- Ru2TaTi (#123), +1% isotropic strain within the (001) plane: r²SCAN lattice constant a 3.126 Å, lattice constant c 6.208 Å, density 11.80 g/cm³, mean distance to the nearest neighbour 2.690 Å, shortest distance from Ru to its first shell of neighbours 2.679 Å, longest distance from Ru to its first shell of neighbours 3.182 Å
- AuGeSc (#216): PBE bulk modulus 96 GPa
- C5GeSi4 (#156): PET-OMat-S (machine-learned potential) volume 10.8 Å³ per atom
- germanium carbide (GeC) (#156), -4.5% biaxial strain in (0001), no Poisson relaxation: MACE-MPA-0 (machine-learned potential) lowest optical phonon at the zone centre (negative if imaginary) 89.32 cm⁻¹
- calcium disilicide (CaSi2) (#141), at the lattice parameters of LaSi2: r²SCAN density of states within about 0.2 eV of the Fermi level 0.259 states/eV per atom
- Ta3Zn (#25): PBEsol lattice constant a 2.809 Å, lattice constant b 4.765 Å, lattice constant c 5.084 Å, density 14.84 g/cm³, mean distance to the nearest neighbour 2.809 Å
- AlB2-type niobium diboride: PBE density of states within about 0.2 eV of the Fermi level 0.355 states/eV per atom, mean Fermi velocity 8.051 10⁵ m/s
- Mn2SnTiO6 (R3): SevenNet-l3i5 (machine-learned potential) shear modulus (Hill average) 48.21 GPa, Young's modulus (Hill average) 131.0 GPa, elastic constant C11 255.9 GPa, elastic constant C12 141.7 GPa, elastic constant C13 103.0 GPa, elastic constant C33 206.5 GPa
- Ag2NaPS4 (#121): RPBE (remark: doubtful: it includes the strain energy of another functional's geometry) formation energy -0.33 eV per atom
- zirconium diselenide (ZrSe2), atomically thin sheet: LDA ionization potential 5.66 eV
- Mo3ReSe8 (#25), at the lattice parameters of Mo3ReS8: PBEsol density of states within about 0.4 eV of the Fermi level 0.231 states/eV per atom
- C3GeSi8 (#8): PBE formation energy 0.37 eV per atom